Simulation summary

## Sn2S3Te (space group R-3m), Cl substituting for Te, 1 in 4
MACE-MPA-0 (machine-learned potential) results
ΔE_sub: -1.1 eV

## (100) orthorhombic TiW surface (space group Cmmm), 9.4 Å thick
LDA results
workfunction: 4.1 eV

## (0001) rhombohedral scandium oxide surface (space group R-3c), 7.2 Å thick
PBE results
surface energy per unit area: 1.1 J/m²

## CsCl-type AlSc
RPBE results
D(E) averaged from about 0.2 eV below to about 0.2 eV above EF: 0.391 states/eV per atom
average Fermi velocity: 4.600 10⁵ m/s

## monoclinic CdMg3Te6Zn2 (space group Cm)
PBEsol results
εs: 10

## C15 Co2Ta, iron substituting for cobalt, substitution level 1/16
SevenNet-l3i5 (machine-learned potential) results
ΔE_sub: 0.0 eV

## cubic potassium bismuthide (space group Fm-3m)
PBE results
heat of formation: -0.4 eV/atom
expt.: K3Bi (P63/mmc): formation enthalpy = -226.4 kJ/mol

## monoclinic ordered Mg0.25Zn0.75O (space group Pm)
SevenNet-0 (machine-learned potential) results
volume per atom: 12 Å³/atom

## ordered Sn0.5Si0.5S0.5Te0.75Se0.75, nanosheet
PBE results
D(E) averaged from about 0.4 eV below to about 0.4 eV above EF: 0.221 states/eV per atom

## cubic Al16Ir7Ti6 (space group Fm-3m), niobium substituting for titanium, substitution level 1/6
LAK results
D(E) averaged from about 0.4 eV below to about 0.4 eV above EF: 0.353 states/eV per atom

## InGaPAs (space group P3m1)
PBEsol results
unit-cell parameter a: 4.065 Å
c-axis length: 13.44 Å

## orthorhombic As3BiGaIn3 (space group Amm2)
r2SCAN results
unit-cell parameter a: 4.352 Å
lattice constant b: 8.742 Å
c-axis length: 12.36 Å

## Bi3S6Sb, neutral vacant bismuth site (site 3 of 3) in a sheet, 30 atoms per supercell
r2SCAN+D4 results
remark: doubtful
electron affinity: 5.4 eV

## YSc2AlN4 (space group C2/m), (010) surface, 4.8 Å film
PET-OMAD-S (machine-learned potential) results
surface energy per unit area: 2.5 J/m²

## rhombohedral ordered Si0.5Ge0.125Sn0.375 (space group R3m), neutral silicon-on-germanium antisite, 32-site supercell, all Δμ = 0 relative to the elemental phases
PBEsol results
energy of formation: 0.1 eV

## Ga2AlAs2Sb (space group Pmn21), (100) surface, 6.2 Å film
HSE06@PBE results
electron affinity: 4.6 eV

## (001) tetragonal N5Nb4 surface (space group I4/m), 8.6 Å thick
PBE results
workfunction: 3.3 eV

## (100) orthorhombic PtSi2Ti surface (space group Pmn21), 4.0 Å thick
optB88-vdW results
workfunction: 4.9 eV

## orthorhombic ClCsFH (space group Ima2)
PBEsol results
unit-cell parameter a: 8.346 Å
lattice constant b: 6.885 Å
c-axis length: 6.717 Å
density: 3.242 g cm⁻³
mean distance to the closest neighbouring atom: 1.754 Å
shortest nearest-neighbor distance: 1.024 Å

## monoclinic AsBiIn12P6Sb4 (space group Cm)
PBEsol results
density: 5.472 g cm⁻³
mean distance to the closest neighbouring atom: 2.613 Å
unit-cell parameter a: 14.55 Å
lattice constant b: 13.09 Å
c-axis length: 7.555 Å
∠(a, c) of the conventional cell: 99.99 degrees

## InLa3, film, in (111) orientation,, approximately 9 Å thick, with Al on the outermost In sites
PBE results
calculated bandgap: 0.0 eV

## molybdenum disulfide, rhenium substituting for molybdenum in a sheet, 8.33% Re-doped
PBEsol results
workfunction: 4.1 eV

## (110) tetragonal AgAlCuNi surface (space group P4mm), 4.1 Å thick
r2SCAN results
remark: doubtful: it includes the strain energy of another functional's geometry
surface energy per unit area: 1.4 J/m²

## magnesium telluride, film, in (10-10) orientation,, approximately 7 Å thick, with S on the outermost Te sites
PBE results
electron affinity: 4.0 eV